Simulation summary

With r²SCAN+rVV10, we obtain for VB₃ (001) (C2/m, no. 12) (slab thickness = 11.0 Å) a N(E) within ~0.2 eV of E_F of 0.449 states/eV per atom.
With r²SCAN+rVV10, we obtain for a sheet of PtTa2Se6 (C2/m) (1 layer) a formation energy per atom of -0.70 eV/atom.
Calculations on substitutional platinum on the boron site (PtB) in silver tetracyanoborate (P-43m, no. 215) (1-in-4 replacement) with DFT-HSE06 yield a calculated largest E_g near the Fermi energy of 4.491 eV, a calculated gap between the highest occupied and lowest unoccupied levels of 0.000 eV, a net magnetic moment of the simulation cell (spin only) of 1 μB and a maximum site-projected spin moment of 0.150 μB.
With DFT-r2SCAN, we obtain for the (010) surface of Bi2Te2Se (P21/m) (8.7 Å film) an EA of 4.69 eV.
Calculations on the (100) surface of RhCo2 (P4/nmm) (3.9 Å film) with DFT-HSE06 (remark: doubtful) yield a work function φ of 4.28 eV.
With DFT-r2SCAN, we obtain for substitutional molybdenum on the tantalum site (MoTa) (site 1 of 2) in TiTaC (R3m, no. 160) (1-in-8 replacement) a cell length a of 6.095 Å, a c-axis lattice parameter of 14.95 Å, a ⟨d⟩ from the doped site to its 3 NNs of 2.168 Å and a change in average atomic volume of -0.780 %.
With PET-OMAD-S (machine-learned potential), we obtain for La₆SbBiAs₄ (C2, no. 5) a polycrystalline transverse sound velocity of 1.812 km s⁻¹ and a θ_D from the mean sound velocity of 193.2 K.
Calculations on the (100) surface of BaPd2P4 (I4/mmm) (13.6 Å film) with PET-OMat-S (machine-learned potential) yield a specific surface energy of 0.49 J/m^2.
With DFT-r2SCAN, we obtain for ZrSc₇Pt₄Zn₂ (R-3m, no. 166) (distant pair) a N(E) within ~0.4 eV of E_F of 0.652 states/eV per atom and an E_int of the pair (< 0 for attraction) of -0.020 eV.
Calculations on a neutral vacancy on the magnesium sublattice (VMg) in MgY₄Ga₃ (P4/mmm, no. 123) (simulation box of 32 atoms) with DFT (LDA) yield a N(E) within ~0.4 eV of E_F of 0.625 states/eV per atom.
Calculations on Ta4W (I4/m) with DFT (LDA) yield a calculated E_gap of 0.00 eV.
With r²SCAN+D3(BJ), we obtain for Zr₅In (100) (Cmmm, no. 65) (slab thickness = 8.8 Å) a work function φ of 3.85 eV.